Computed values

We ran ωB97M-V/SMD//B3LYP-D4 with 12 explicit outer waters on the aqueous [VO2F3]²⁻ ion (trigonal bipyramidal, singlet) and found that its total intrinsic atomic orbital charge on the outer waters is -0.44 e.
We ran ωB97X-D3(BJ) on gaseous HfCl2(OiPr)⁺ (singlet, cation of: dichloro(isopropoxo)hafnium) and found that its Hf-Cl distance (center to ligand) is 2.282 Å, its Hf-O distance is 1.827 Å, its Cl-Hf-Cl angle is 112 degrees and its Cl-Hf-O angle is 110 degrees.
We ran r2SCAN+rVV10 on bis(ethylcyclopentadienyl)ruthenium adsorbed on a full inhibitor layer of (dimethylamino)trimethylsilane (bound by SiMe3(NMe2) + H* → SiC3H9* + C2H7N; 3.0 per nm²) on hydroxylated m-ZrO2(-111) with 4.5 bridging OH/nm² (1.33 nm² cell) (remark: not checked against measurements) and found that its molecular adsorption energy (negative if bound) is -0.59 eV.
When gaseous ZnEt2(AsH3)⁺ (doublet, cation of: (arsine)diethylzinc) is calculated with ωB97X-D3(BJ), the Hirshfeld charge on the Zn atom is 0.48 e, the least positive Hirshfeld charge on one ethyl ligand is -0.07 e, the most positive Hirshfeld charge on one ethyl ligand is 0.19 e, the Hirshfeld charge on the arsine ligand is 0.41 e, the Hirshfeld spin population on the Zn atom is 0.12 and the lowest Hirshfeld spin population on one ethyl ligand is 0.15.
When CHCHC* on Al-terminated Al3Ta(110) is calculated with optB88-vdW//rev-vdW-DF2 (remark: the same calculation in rev-vdW-DF2 missed its lab check), the formation energy (against CH4(g) and H2(g)) is 3.67 eV.
When the Σ51 (551)[1-10] symmetric tilt grain boundary in CsCl-type RhAl is calculated with LAK + Landauer transport (remark: the same calculation in r2SCAN missed its lab check on pure metals' clean boundaries), the specific resistance is 3.23 fΩ m², the mean electron reflection probability is 56.4 % and the Landauer conductance per area is 0.1747 ×10¹⁵ S/m².
When the gas-phase reaction Al(C2H5)2(CH3O) → AlH(C2H5)(CH3O) + C2H4 is calculated with transition-state theory on r2SCAN-D4//PBE0-D3(BJ) with Lindemann falloff (remark: the same calculation in ωB97M-V missed its lab check on main-group rates), the log10 of the rate constant in s⁻¹ (300 °C, in 100 Pa of N2) is 0.3.
When AlMe2Cl adsorbed on bare NiSi(010), in the setting Pnma, whose b is the shortest axis (coverage 0.89 per nm², intact) is calculated with r2SCAN+rVV10 (remark: not checked against measurements; the thin slab distorts; the surface is metastable, as it has a lower form; at best metastable, as a reacted form is lower in r2SCAN+rVV10), the adsorption energy (against half a free [AlMe2Cl]2 molecule) is -1.18 eV.
When one Pd atom on free-standing monolayer 1T-HfSe2 with one Se vacancy in the upper face is calculated with HSE06+rVV10 on r2SCAN+rVV10 geometries (remark: the same calculation in r2SCAN+rVV10 missed its lab check), the binding energy (at its deepest site, against the free atom, positive if bound) is 4.86 eV, the energy relative to the free atom (at the transition state for passing through) is -2.98 eV, the energy relative to an adatom on the pristine sheet (at its deepest site) is -1.61 eV and the energy relative to an adatom on the pristine sheet (at the transition state for passing through) is 0.26 eV.
We ran PBE0-D3(BJ) on the gas-phase reaction BBr3(CO) → BBr3 + CO and found that its B-C distance to the leaving ligand in the reactant is 1.580 Å, its total Wiberg-Mayer bond order to the leaving ligand is 0.90, its relaxed force constant of the bond that breaks is 236 N/m, its Bader charge on the leaving ligand in the reactant is -0.16 e and its electronic dissociation energy to unrelaxed fragments is 101 kJ/mol.
When Fe on Si's site in α-quartz SiO2 (P3221) (charge -1, spin 5/2, about C2 symmetry, nucleus: Si with 4 O at 1.58 to 1.63 Å, 3.14 Å from the atom with the most spin, mean of 2 alike) is calculated with r2SCAN on HSE06 geometries, the net spin on the atom (in its Voronoi cell) is 0.015 electrons.
When the reaction O-[C3H9Si]* + HfCl4 → O-HfCl3* + [C3H9Si]Cl at a full inhibitor layer of (dimethylamino)trimethylsilane (bound by SiMe3(NMe2) + H* → SiC3H9* + C2H7N; 2.5 per nm²) on amorphous Si2N2O with 1.7 NH2, 3.4 OH and 3.4 NH per nm² (1.18 nm² cell, gas at 10 Pa) is calculated with transition-state theory on ωB97M-V//r2SCAN+rVV10 (remark: not checked against measurements; its edge-sharing tetrahedra may be unusually reactive; one patch of a glass that a learned potential made; the slab has a lower form; with estimated vibrations), the log10 of the net rate per site in s⁻¹, ignoring competing reactions (150 °C) is -15.7, the log10 of the net rate per site in s⁻¹, ignoring competing reactions (250 °C) is -13.0 and the log10 of the net rate per site in s⁻¹, ignoring competing reactions (350 °C) is -11.1.
We ran r2SCAN+rVV10//rev-vdW-DF2 on the surface reaction CH2CH* + O* ⟶ CH2C* + OH* on the Rh(211) slab (remark: not checked against measurements; the slab's lower magnetic state isn't used) and found that its reaction energy (each species adsorbed separately) is -0.69 eV.
We ran scalar-relativistic CCSD(T) on an isolated pair of neutral H and Ir atoms (lowest electronic state found, classical scattering by the repulsive part of the potential, by centre-of-mass energy) (remark: not checked against measurements) and found that its momentum-transfer cross section (at 100 eV) is 1.17 Å², its momentum-transfer cross section (at 300 eV) is 0.590 Å², its momentum-transfer cross section (at 1000 eV) is 0.231 Å² and its momentum-transfer cross section (at 3000 eV) is 0.0853 Å².
We ran r2SCAN on HSE06 geometries on a substitutional carbon dopant next to the vacancy in diamond cubic Si (Fd-3m, no. 227) (charge +1, spin 1/2, about C3v symmetry, nucleus: Si with 4 Si at 2.35 to 2.36 Å, 5.55 Å from the atom with the most spin, mean of 3 alike) (remark: sensitive to the k-mesh; the isotropic part lacks core polarization) and found that its isotropic ²⁹Si hyperfine coupling a is -7.06 MHz and its axial ²⁹Si hyperfine coupling b (A∥ = a + 2b) is -1.86 MHz.
We ran ωB97M-V/SMD//B3LYP-D4 on the aqueous cleavage of the Ge-H bond of GeH(GeH3)2-H (a cluster model of germanium) by water (helped by H3PO4) (3 further explicit waters, etchant at 1 mol/L, direct path with no adduct) (remark: this method missed its lab check) and found that its electronic energy of the transition state relative to the separated reactants (Ge-O forms, Ge-H breaks and 3 H transfers) is 101.2 kJ/mol and its electronic energy of the product complex relative to the separated reactants is -10.3 kJ/mol.